Simulation summary

Task: estimate the r2SCAN result for Zn5Al2S8 in I-4m2.
Answer: n-type DOS effective mass 0.24 m₀, conduction band effective density of states Nc at 300 K 3e+18 cm⁻³, splitting between the lowest and second-lowest conduction bands 0.30 eV, effective mass (holes) 1.6 m₀, density of states effective mass of holes 2.9 m₀ and Nv at 300 K 1.2e+20 cm⁻³